Calculated properties

low quartz (SiO₂), substitutional N on the O site (N(O)), spin-polarized, total moment 1 μB at charge state 0 and 0 μB at charge state -1 by DD-r2SCAN (remark: such values missed their lab check) => vertical emission energy for radiative capture of an electron by the defect in charge state 0 3.52 eV, vertical defect-to-conduction-band transition energy, initial charge -1 6.32 eV, vertical optical emission energy, defect to valence band, charge -1 before capture 4.26 eV, E_abs for hole photoemission to the valence band from q = 0 (vertical) 7.06 eV
S-decorated (10-11)[1-210] symmetric tilt grain boundary in hcp Ru, Ru-site substitution, solute areal density 1.52 nm⁻² by LAK + Landauer transport (remark: the same calculation in r2SCAN missed its lab check on pure metals' clean boundaries; may not be converged) => impurity-induced excess boundary resistance (resistance × area) 0.195 fΩ m², AR 0.483 fΩ m², electron reflection coefficient R (mean) 44.0 %, areal Landauer conductance 0.9119 ×10¹⁵ S/m²
amorphous InGaZnO₄, O atom (bonded to 2 In, 1 Ga and 1 Zn; 3.20 Å from the defect) at an O vacancy (charge 0; the missing O was bonded to 1 In, 1 Ga and 2 Zn; nearest metals Ga at 1.5 Å, Zn at 1.7 Å, In at 2.3 Å, Zn at 2.6 Å and Zn at 3.3 Å) by r2SCAN (remark: such values missed their lab check; a learned potential made the glass; the sign means little, as η is near 1) => ¹⁷O NMR quadrupolar coupling parameter C_Q 1.31 MHz, EFG tensor asymmetry 0.97
H₂ on Cl-precovered Mo(110) (8.9 Cl/nm²), surface cell area 1.12 nm² by RPBE//rev-vdW-DF2 (remark: the same calculation in rev-vdW-DF2 missed its lab check on clean surfaces; it may split as it lands; it binds differently on the clean surface) => change in adsorbate binding energy from the clean surface (positive = weakened, negative = strengthened) 0.26 eV
substrate-free HfO₂ film 7 cation layers thick, cut parallel to the (001) plane of the monoclinic P21/c crystal, zero adsorbate coverage by HSE06 on r2SCAN+rVV10 geometries (remark: not checked against measurements; the k-mesh can miss a band edge) => IP (average of both sides) 8.11 eV, electron affinity E_vac − E_C (avg. of both sides) 2.85 eV, computed bandgap energy (counting any surface states) 5.2 eV
Ti(NH₂)Cl₄* dissociation to Ti(NH₂)Cl₃* + Cl* on the TiN(100) surface exposing both N and Ti by rev-vdW-DF2 (remark: this method missed its lab check) => activation barrier relative to the adsorbed reactant 0.71 eV